1. TaFeGe(11-20) slab (space group P63mc), 6.1 Å film: HSEsol (remark: doubtful: it includes the strain energy of another functional's geometry) E_surf 1.99 J m-2
2. RbAg3Te2(1 1 0) slab (space group C2/m), 8.7 Å film: DFT-PBEsol E_surf 0.29 J m-2
3. Fe4Ni5 (space group I4/mmm), (100) surface, 7.5 Å film: DFT (r2SCAN) E_surf 2.58 J m-2
4. Hf2RuRh(1 1 0) slab (space group P4/mmm), 9.1 Å film: hybrid DFT (HSE06) (remark: doubtful: it includes the strain energy of another functional's geometry) E_surf 1.88 J m-2
5. hexagonal beryllium nitride(10-10) slab, 4.9 Å film: DFT-PBEsol E_surf 1.80 J m-2
6. CdHg2ZnS4 (space group P3m1), (11-20) surface, 4.0 Å film: DFT-PBEsol E_surf 0.24 J m-2
7. La4In2O(1 0 0) slab (space group I4/mmm), 12.2 Å film: MACE-MPA-0 (machine-learned potential) E_surf 0.69 J m-2
8. GaGe2Bi(1 1 0) slab (space group I-42d), 10.6 Å film: r²SCAN+SOC E_surf 0.67 J m-2
9. Ti5WGe2Si2(1 0 0) slab (space group Cmmm), 5.3 Å film: rev-vdW-DF2 (remark: doubtful: it includes the strain energy of another functional's geometry) E_surf 1.99 J m-2
10. Cu2SiS3 (space group Cmc21), (110) surface, 10.9 Å film: DFT (r2SCAN) E_surf 0.45 J m-2
11. Mo2Cr(0001) slab (space group P-3m1), 10.6 Å film: DFT (LDA) (remark: doubtful: it includes the strain energy of another functional's geometry) E_surf 3.46 J m-2
12. Sc3MnC3(0 0 1) slab (space group Cmcm), 7.0 Å film: DFT-PBEsol E_surf 1.52 J m-2
13. Ta3W3Mo(11-20) slab (space group R3m), 6.8 Å film: DFT-PBEsol E_surf 3.23 J m-2
14. SrScSb(1 0 0) slab (space group P4/nmm), 6.8 Å film: WC (remark: doubtful: it includes the strain energy of another functional's geometry) E_surf 0.96 J m-2
15. Ti2HgBr4 (space group C2/m), (010) surface, 8.6 Å film: DFT-PBEsol E_surf 0.36 J m-2
16. Nb7Ir6(10-11) slab (space group R-3m), 4.5 Å film: PET-OMAD-S (machine-learned potential) E_surf 2.79 J m-2